DFT results

* m-ZrO2, Se_O, O site in a shell of 3 Zr, mean radius 2.09 Å, charge states +3 and +2 with net moments of 1 μB and 0 μB respectively: r²SCAN (remark: it has rearranged away from the named sites; one charge is never the lowest (negative U); the host also self-traps holes; such barriers missed their lab check, and real ones can be far lower) classical capture barrier from the configuration-coordinate curves (hole capture at charge +2) 0.00 eV, Marcus capture barrier (hole capture at charge +2) 0.01 eV
* In-Ga-O in the amorphous phase (In:Ga at. ratio 2:1), In atom (with a share of the trapped electrons; neighbours O at 2.10, 2.18, 2.26, 2.26 and 2.33 Å; nearest metal In at 3.13 Å; 1.9 Å from the defect) at an O vacancy (charge 0; the missing O was bonded to 4 In; nearest metals In at 1.8 Å, In at 1.9 Å, In at 2.4 Å, In at 2.5 Å and Ga at 3.5 Å): r2SCAN ΔSCF (remark: not checked against measurements; a learned potential made the glass) core-level In 3d binding-energy shift (relative to its element's mean in the defect-free film) -0.55 eV